Q: What does HSE06 give for rhombohedral NaLaTe2 [R-3m]?
A: The calculated energy gap is 2.11 eV.

Task: estimate the HSE06 result for tetragonal Cu2BeI4 [I-42m].
Answer: calculated energy gap 3.78 eV

Q: What does r²SCAN+rVV10 give for Li2AuP [C2/c]?
A: The calculated energy gap is 0.00 eV.

Q: What does HSE06 give for BaBi2MgO6 [R3]?
A: The calculated energy gap is 2.78 eV.

Task: estimate the r2SCAN result for tetragonal BeZnSn2Sb4 [I-4].
Answer: calculated energy gap 0.40 eV

Q: What does HSE06 give for orthorhombic K2SO4 [Pnma]?
A: The calculated energy gap is 7.37 eV.

Task: estimate the r2SCAN result for tetragonal MgFe2Co2Si3 [P-4m2].
Answer: calculated energy gap 0.00 eV

Q: What does DD-r²SCANH with spin-orbit coupling give for rhombohedral Ba2HfPoO6 [R-3]?
A: The calculated energy gap is 3.49 eV.